Computed values

solid ruthenium formation via RuF₅(g) + 5/2 H₂O(g) → Ru(s) + 5/4 O₂(g) + 5 HF(g) by optB88-vdW//rev-vdW-DF2 (remark: this method missed its lab check, putting depositions too far uphill) -> electronic reaction energy 1.95 eV, reaction free energy with each gas at 1 bar (200 °C) 0.19 eV, reaction free energy with each gas at 1 bar (300 °C) -0.15 eV, reaction free energy with each gas at 1 bar (400 °C) -0.48 eV
SiMe3(NHSiMe3) adsorbed on bare amorphous InGaZnO4, molecular adsorption, coverage 0.86 nm⁻² by r2SCAN+rVV10 (remark: one small patch, and a learned potential made the glass; a bond of the surface opens) -> deformation energy of the surface 1.00 eV, deformation energy of the adsorbate 0.51 eV, interaction energy of the deformed adsorbate and surface -3.75 eV, nonlocal dispersion term of the adsorption energy -0.79 eV
orthorhombic Pd₂Nb in Immm, (011) single crystal, transport along [100], fully diffuse surface scattering (p = 0) by r2SCAN + a Boltzmann size-effect model (remark: not checked against measurements; its bulk resistivity comes from a calculation that missed its lab check) -> square-wire resistivity at 295 K (5 nm wide) 18.7 μΩ cm, square-wire resistivity at 295 K (10 nm wide) 14.1 μΩ cm, square-wire resistivity at 295 K (20 nm wide) 11.8 μΩ cm
aqueous Si(OSiH₃)₂F-OSiH₃ + H₂SO₄ reaction (Si–O cleavage, SiO₂ cluster model), 1 M pre-complexed etchant, +3 explicit H2O, associative route by ωB97M-V/SMD//B3LYP-D4 (remark: this method missed its lab check) -> Gibbs energy barrier at 25 °C (largest rise from the reactants or any minimum reached first) 75.4 kJ/mol, log10 of the Eyring rate per bond in s⁻¹ (25 °C, 1 mol/L of preassociated etchant) -0.4